* Fe4CoNiB4 in C2/m: r²SCAN mean distance from Ni to its 2 nearest neighbours 2.101 Å, mean distance from Co to its 2 nearest neighbours 2.138 Å